| formula | space group | system | functional | remark | result |
|---|---|---|---|---|---|
| Σ5 (790)/(11 -3 0)[001] asymmetric tilt grain boundary in bcc W | - | - | r²SCAN | not checked against measurements | W_sep 5.01 J/m2 |
| gas-phase dissociative electron attachment e⁻ + AsH2(OtBu) → AsH2⁻ + OtBu | - | - | CCSD(T)//ωB97X-D3(BJ) | not checked against measurements | thermochemical onset at 0 K 1.65 eV |
| Si(111) with one H on each top Si atom | - | etch step (*Si)GeBr3 + Br(g) → *Si• + GeBr4(g) (Br• breaking the last Ge-Si back bond, from the Ge side), in-plane supercell area: 1.15 nm2 | rev-vdW-DF2//r²SCAN+rVV10 | r2SCAN+rVV10 missed its lab check on barriers; a barrierless path may exist; semilocal DFT tends to lower or remove radicals' barriers; the saddle covers only a later part of the step; the saddle covers only part of the step | reverse activation barrier relative to the adsorbed products 0.51 eV |
| single gas-phase pair of neutral K and Tc atoms | - | collision: head-on, energy: CM frame, electronic state: lowest found | scalar-relativistic CCSD(T) | not checked against measurements | classical turning point at 3000 eV 0.3885 Å |
| a vacancy of O at the 180° domain wall on (110) in polar orthorhombic (Pca21) HfO2 | - | with the tetragonal pattern reversed and the polar layers in register, charge +2, defect at (0.25, 0.75, 0.25) of the non-polar parent's cell, 3-fold O site, one defect per 73 Å² of wall, wall moving with oxygen crossing the cation plane | r²SCAN+rVV10 | not checked against measurements; depends on the cell's width | domain-wall motion barrier without the defect, for the same wall area 0.264 eV |
| VSi2 | P6222, no. 180 | Cl substituting for V in an off-center position | RPBE | not checked against measurements | defect formation energy relative to the lowest-energy Cl site at the V-rich limit where a native defect becomes spontaneous 3.88 eV; defect formation energy relative to the lowest-energy Cl site at the Si-rich limit where a native defect becomes spontaneous 0.00 eV; formation energy relative to the most stable Cl site, at the midpoint of the chemical potential range 1.45 eV |
| the reaction Ru(C2H5)Cp(CO)2* → Ru(CH3CH)Cp(CO)2* + H* on Ru(10-11) | - | - | rev-vdW-DF2 | this method missed its lab check | barrier height from the adsorbed reactant to the transition state 0.40 eV; ETS relative to the gas-phase reactant -2.96 eV |
| gas-phase reaction Bi(nPr)Cl2 → BiCl2 + nPr | - | - | a collision-limit estimate on ωB97M-V//PBE0-D3(BJ) | not checked against measurements | log10 of the upper limit to the high-pressure-limit rate constant (s⁻¹) at 200 °C -2.5; log10 of the upper limit to the high-pressure-limit rate constant (s⁻¹) at 300 °C 1.4; log10 of the upper limit to the high-pressure-limit rate constant (s⁻¹) at 400 °C 4.1 |
| Σ77 (645)[11-2] symmetric tilt grain boundary in fcc Cu | - | - | r²SCAN | not checked against measurements | W_sep 2.65 J/m2 |
| ordered Ga0.125Al0.875N | Cm, no. 8 | Fe substitutional on Ga, ordered alloy | r²SCAN | - | dNN(Fe–N) at q = +2 1.84 Å; Fe off-site displacement, q = +2 0.04 Å; dNN(Fe–N) at q = +1 1.87 Å; Fe off-site displacement, q = +1 0.01 Å; dNN(Fe–N) at q = 0 1.96 Å; Fe off-site displacement, q = 0 0.01 Å |
| GaP | P63mc, no. 186 | (11-20) prismatic stacking fault, 1/2[1-101] translation across the fault plane | PBEsol on r²SCAN geometries | not checked against measurements | fault energy per unit area 499 mJ/m² |
| SnCl2(AsH3) → SnCl(AsH3) + Cl (gas phase) | - | - | CCSD(T)//ωB97X-D3(BJ) | not checked against measurements | BDE at 0 K 3.95 eV |
| boron-doped wurtzite AlN, 25% of cation sites, column-ordered along the c direction | - | free of stress, Al36B12N48 per cell, easiest unconstrained route found for 180° polarization switching in 48 formula units | GGA-PBEsol | not checked against measurements | transition-state energy for polarization switching, relative to the initial polar state 89.6 meV per formula unit |
| ZnTe | - | F substitutional on Te | DD-RSH-CAM | spin-orbit coupling matters here, and is left out; this method missed its lab check | charge-state transition level (+1/-1) referenced to the VBM 1.51 eV; charge-state transition level (+1/-1) under the CBM 1.30 eV |
| gaseous Mo(OH)4 | - | - | PBE0-D3(BJ) | - | E(BS singlet) − E(triplet) 29.6 kJ mol⁻¹ |
| [Co(CH4N2S)(H2O)5]2+ in water | - | octahedral, quartet, ligand bound by 1 S; ligand, in any protonation state: thiourea | ωB97M-V/SMD//B3LYP-D4 with 12 explicit outer waters | a structure keeps a stray imaginary mode | total IAO charge on the outer water molecules 0.51 e |
| clean TiN(100) | - | reaction [C2H6N]* + Ru(chd)(CO)3 → [C2H6N]Ru(chd)(CO)2* + CO (Ru(chd)(CO)3 = tricarbonyl(1,3-cyclohexadiene)ruthenium) at a full inhibitor layer of bis(dimethylamino)dimethylsilane (bound by SiMe2(NMe2)2 → SiC4H12N* + C2H6N*; 1.1 per nm²), 1.78 nm² periodic slab model | rev-vdW-DF2//r²SCAN+rVV10 | not checked against measurements; a spectator ligand has slipped on or left its metal; from a constrained structure, not a true saddle; its electronic state is in doubt; the true top may be higher | ETS relative to the separated reactants 1.66 eV; reaction barrier from the adsorbed state 2.09 eV |
| gas-phase ion-pair formation e⁻ + CuCl(vtms) → Cu(vtms)⁺ (rearranged) + Cl⁻ + e⁻ | - | vtms: vinyltrimethylsilane | r²SCAN-D4//ωB97X-D3(BJ) | not checked against measurements | thermochemical onset at 0 K 7.23 eV |
| amorphous indium gallium zinc oxide with an atomic ratio of In:Ga:Zn = 1:3:6 | - | Zn atom (bonded to 4 O; 3.05 Å from the defect) at an O vacancy holding one H (charge -1; as H on metal; the missing O was bonded to 1 Ga and 3 Zn; nearest metals Ga at 1.7 Å, Zn at 2.0 Å, Zn at 2.7 Å, Zn at 3.1 Å and Zn at 3.2 Å) | LAK on r²SCAN geometries | such values missed their lab check; a learned potential made the glass; it may ionize in a larger cell; metals trap two of the electrons, and in HSE06 such forms are almost never as stable as charge +1 | electric quadrupole interaction constant C_Q(⁶⁷Zn) 25.0 MHz |
| low-density amorphous SiO2 | - | one Cl2 molecule, saddle point at a single cell's diffusion bottleneck, in an Si9O9 ring, centered 2.3 Å from the closest atom of the guest-free glass, closest contact d(Cl–O) = 2.68 Å | r²SCAN+rVV10 | the glass is a bond-switching model | atoms-in-molecules (AIM) net molecular charge 0.01 e; bond length of the molecule 1.976 Å; largest single-atom displacement of the glass network 0.98 Å; glass-network distortion energy ΔE_dist 0.71 eV |
| gas-phase reaction Al(CH3CH(CH3)O)(C2H5)2 → AlH(CH3CH(CH3)O)(C2H5) + C2H4 | - | - | ωB97M(2)//PBE0-D3(BJ) | the same calculation in ωB97M-V missed its lab check on main-group barriers | enthalpy of activation at 298 K for a single step 156.1 kJ mol⁻¹ |
| CH3CHCH adsorbed on Al/Ni-terminated NiAl(110) | - | - | RPBE//rev-vdW-DF2 | the same calculation in rev-vdW-DF2 missed its lab check | ΔE_form (ref. CH4(g) and H2(g)) 3.87 eV |
| B2 YAl | - | r²SCAN geometry | r²SCAN + Boltzmann transport with a constant relaxation time | this method missed its lab check on Hall coefficients for a constant mean free path | normal Hall coefficient at 295 K (low field, negative for n-type conduction) -7.17 ×10⁻¹⁰ m³/C |
| rhombohedral LiNbO3 | R3c, no. 161 | Ti at an interstitial site, atoms exchanged with reservoirs of the pure elements | r²SCAN with HSE06 band edges | a lower state may be missing; the guest may have taken a host atom's site; not checked against measurements | defect formation energy E^f for a mid-gap Fermi level -6.90 eV; ground-state defect charge for EF − EV = Eg/2 4 e |
| gaseous 1-dimethylamino-2-propanol (Hdmap) | - | C atom (bonded to 3 H and C), isolated molecule | r²SCAN on r²SCAN+rVV10 geometries | - | atoms-in-molecules (AIM) charge on C in the ground state 0.04 e; C Bader charge (core-hole state, incl. hole charge) -1.11 e |
| clean MgO(100) | - | Cl atom (bonded to Al, and to Mg of the surface) of intact adsorbed AlMe2Cl, adsorbed at an areal density of 0.71/nm² | r²SCAN+rVV10 | - | bonded Cl–Al distance 2.22 Å; Cl–Mg(surf) bond length 2.57 Å; height above the topmost non-hydrogen atom of the adsorbate-free surface 2.6 Å |
| slab model of the monoclinic Hf0.5Zr0.5O2 (001) surface (P21/c, free-standing, 12 cation layers) | - | Hf/Zr/Hf/Zr plane sequence, bare faces | r²SCAN+rVV10 | this method missed its lab check | relative change in interlayer spacing from the bulk value for cation layers 7 and 8 (layer 1 at the face with the higher vacuum level) 0.3 %; relative change in interlayer spacing from the bulk value for cation layers 8 and 9 (layer 1 at the face with the higher vacuum level) 0.5 %; relative change in interlayer spacing from the bulk value for cation layers 9 and 10 (layer 1 at the face with the higher vacuum level) 0.8 %; relative change in interlayer spacing from the bulk value for cation layers 10 and 11 (layer 1 at the face with the higher vacuum level) 1.2 %; relative change in interlayer spacing from the bulk value for cation layers 11 and 12 (layer 1 at the face with the higher vacuum level) 1.6 % |
| F⁻ + Li channel in DEA to gaseous LiF | - | - | PBE0-D3(BJ)//ωB97X-D3(BJ) | not checked against measurements | thermochemical onset at 0 K 2.39 eV |
| Pca21-phase Hf0.5Zr0.5O2 with Nb on 12.5% and vacancies on 3.12% of the cation sites, the vacancies compensating the dopant charge | - | fully relaxed (zero stress), one Zr14Hf13Nb4O64 SQS realization, single ferroelectric domain, Voigt axes 1 ∥ long lattice vector and 3 ∥ P counted from fluorite | DFT-LDA | not checked against measurements | elastic modulus C44 84 GPa; elastic modulus C55 91 GPa; elastic modulus C66 129 GPa |
| tetragonal (P42/nmc) Hf0.5Zr0.5O2 with Al on 6.25% of the cation sites, Ge on 3.12% of the cation sites and compensating vacancies on 1.56% of the O sites | - | stress-free, one quasi-random Zr15Hf14Al2GeO63 cell | HSE | the same calculation in r2SCAN+rVV10 missed its lab check; the tetragonal cell is distorted, and is tetragonal only on average | tr(ε^S)/3 (static, relative) 28.2; smallest principal static relative permittivity, strain-clamped 19.2; intermediate principal static dielectric constant at constant strain 32.1; largest principal static dielectric constant at fixed strain 33.3 |
| Hf0.5Zr0.5O2 (polar orthorhombic Pca2₁) doped with Ga on 6.25% of the cation sublattice and charge-balanced by vacancies on 1.56% of O sites | - | (111) film, -1% biaxial strain, one Hf15Zr15Ga2O63 SQS | r²SCAN+rVV10 | - | mean qB(Ga) 2.01 e; mean qB(Hf) 2.73 e; mean qB(Zr) 2.68 e; mean qB(O) -1.35 e |
| wurtzite AlN | P63mc | vacancy of N, net spin 0 μB at charge -1 and 1 μB at charge -2 | r²SCAN | the spin is unsure; a lower electronic state was found; such values missed their lab check | free-to-bound emission linewidth at 0 K (hole capture in charge state -2) 0.41 eV |